Calculated properties

Task: estimate the HSE06 result for YScNb2O8 in I-4, No. 82 (remark: doubtful: it includes the strain energy of another functional's geometry).
Answer: energy of mixing from YNbO4 and ScNbO4 in the I41/a structure 14.48 meV/atom